Simulation summary

Within HISS, an O vacancy with added 2 H near the interface of amorphous HfO2 on amorphous SiO2 (2.7 Å into the amorphous HfO2 from interface 1) (remark: one site in one model; the glass itself may hold the carrier; the same calculation in HSE06 missed its lab check) is found to have a 0/-2 trap level above the valence band edge of amorphous HfO2 of 5.55 eV.